{"formula": "TiSi₂ (titanium disilicide)", "sg": "Fddd", "case": "bound Cl–vacancy pair, with the vacancy on the Ti site,, Cl coordination: 4 Ti + 6 Si, one Si atom shifted from Si site to Ti site", "xc": "RPBE on rescaled r²SCAN geometries", "remark": "not checked against measurements", "binding energy of interstitial Cl to the vacancy (positive if they attract, without zero-point energy) [eV]": 2.66, "binding energy of interstitial Cl to the vacancy (positive if they attract, with zero-point energy from r2SCAN) [eV]": 2.66}